Calculated properties

Q: What does r²SCAN+SOC give for the (100) surface of Cd2SnSiP4 (I-4) (5.8 Å film) (remark: doubtful: it includes the strain energy of another functional's geometry)?
A: The surface energy is 0.79 J/m2.

Q: What does r²SCAN+D4 give for the (010) surface of In₃GaN₂As₂ (Cm) (5.7 Å film) (remark: doubtful: it includes the strain energy of another functional's geometry)?
A: The surface energy is 0.89 J/m2.